First-principles data

Compound, Symmetry, Case, Functional, Remark, Result
ordered NiGe0.25Si0.75, #6, +2.4% biaxial strain in the (010) plane, PBE, doubtful, E_strained − E_unstrained 3.718 meV per atom
Na4AuCuP2, #12, -, SevenNet-0 (machine-learned potential), without LO-TO splitting, highest-frequency Γ mode without LO–TO splitting 367 cm^-1